Calculated properties

According to PET-MAD-S 1.6 (machine-learned potential), CaTiPt2Al (I-4m2) has an elastic constant C44 of 40.47 GPa, a VRH Poisson's ratio of 0.341, a vL (polycrystal) of 4.238 km/s, a transverse acoustic velocity vT in polycrystalline form of 2.083 km/s and a Debye characteristic temperature from elastic data of 259.4 K. At the DFT (PBEsol) level, MgHg5Se4Te2 (P31m) shows an elastic constant C44 of 11.31 GPa, a VRH Poisson's ratio of 0.370, a vL (polycrystal) of 2.949 km/s, a transverse acoustic velocity vT in polycrystalline form of 1.339 km/s and a Debye characteristic temperature from elastic data of 144.2 K. At the PET-MAD-S 1.6 (machine-learned potential) level, LaBN2 (R-3m) shows an elastic constant C44 of 9.53 GPa and a VRH Poisson's ratio of 0.384. At the PET-OMat-S (machine-learned potential) level, TiRu2RhAl2 (P4mm) shows an elastic constant C44 of 89.47 GPa, a VRH Poisson's ratio of 0.280, a vL (polycrystal) of 6.371 km/s, a transverse acoustic velocity vT in polycrystalline form of 3.520 km/s and a Debye characteristic temperature from elastic data of 484.9 K. According to PET-MAD-S 1.6 (machine-learned potential), AgAuAl2O4 (P-6m2) has an elastic constant C44 of 25.39 GPa and a VRH Poisson's ratio of 0.323. According to PET-OMat-S (machine-learned potential), Ta3V2 (I4/mmm) has an elastic constant C44 of 20.51 GPa, a VRH Poisson's ratio of 0.427, a vL (polycrystal) of 4.012 km/s, a transverse acoustic velocity vT in polycrystalline form of 1.431 km/s and a Debye characteristic temperature from elastic data of 190.5 K. According to PET-OMat-S (machine-learned potential), BeAg2SnS4 (I-42m) has an elastic constant C44 of 30.06 GPa, a VRH Poisson's ratio of 0.324, a vL (polycrystal) of 4.469 km/s, a transverse acoustic velocity vT in polycrystalline form of 2.281 km/s and a Debye characteristic temperature from elastic data of 273.5 K. At the DFT (PBEsol) level, SbAsO4 (I4_1/a) shows an elastic constant C44 of -2.86 GPa. According to PBEsol+D3, AuSnSb (F-43m) has an elastic constant C44 of 8.71 GPa, a VRH Poisson's ratio of 0.420, a vL (polycrystal) of 3.256 km/s, a transverse acoustic velocity vT in polycrystalline form of 1.212 km/s and a Debye characteristic temperature from elastic data of 140.4 K. According to PET-MAD-S 1.6 (machine-learned potential), InGa5AlAs7 (R3m) has an elastic constant C44 of 32.73 GPa, a VRH Poisson's ratio of 0.250, a Vickers hardness (empirical model) of 5.613 GPa, a vL (polycrystal) of 4.680 km/s, a transverse acoustic velocity vT in polycrystalline form of 2.701 km/s and a Debye characteristic temperature from elastic data of 311.1 K. At the N12 level, CuAgZn2 (Fm-3m) shows an elastic constant C44 of 58.64 GPa and a VRH Poisson's ratio of 0.380. According to PET-MAD-S 1.6 (machine-learned potential), SrZrF6 (P312) has an elastic constant C44 of 33.70 GPa, a VRH Poisson's ratio of 0.260, a vL (polycrystal) of 3.517 km/s, a transverse acoustic velocity vT in polycrystalline form of 2.003 km/s and a Debye characteristic temperature from elastic data of 252.7 K. According to PET-OMAD-S (machine-learned potential), Sr2GaNbO6 (I4/m) (remark: doubtful: the cell is unstable against strain in DFT) has an elastic constant C44 of 47.50 GPa, a VRH Poisson's ratio of 0.322, a vL (polycrystal) of 6.525 km/s, a transverse acoustic velocity vT in polycrystalline form of 3.342 km/s and a Debye characteristic temperature from elastic data of 484.5 K. At the PET-OMAD-S (machine-learned potential) level, Al4NAs2Bi (I-4) shows an elastic constant C44 of 47.49 GPa, a VRH Poisson's ratio of 0.298, a vL (polycrystal) of 5.088 km/s, a transverse acoustic velocity vT in polycrystalline form of 2.728 km/s and a Debye characteristic temperature from elastic data of 331.1 K. At the SevenNet-l3i5 (machine-learned potential) level, Cd5SSe3Te (R3m) shows an elastic constant C44 of 21.25 GPa, a VRH Poisson's ratio of 0.358, a vL (polycrystal) of 3.593 km/s, a transverse acoustic velocity vT in polycrystalline form of 1.690 km/s and a Debye characteristic temperature from elastic data of 196.2 K. At the PET-OMAD-S (machine-learned potential) level, BaMgSbF (P4/nmm) shows an elastic constant C44 of 25.97 GPa, a VRH Poisson's ratio of 0.255, a vL (polycrystal) of 3.728 km/s, a transverse acoustic velocity vT in polycrystalline form of 2.139 km/s and a Debye characteristic temperature from elastic data of 240.9 K.